Computed values

Q: What does r2SCAN+rVV10 give for SiCl$_{4}$ over fluorinated c-Y$_{2}$O$_{3}$(111) (bixbyite, 3.1 F_br per nm²) (molecular adsorption, coverage 0.52 nm⁻²) (remark: at best metastable, as a reacted form is lower in r2SCAN+rVV10)?
A: The shortest interfacial Cl-Y bond, adsorbate Cl to substrate Y is 2.87 Å, the shortest interfacial Si-O bond, adsorbate Si to substrate O is 1.64 Å and the largest Si-Cl bond length change upon adsorption is 0.281 Å.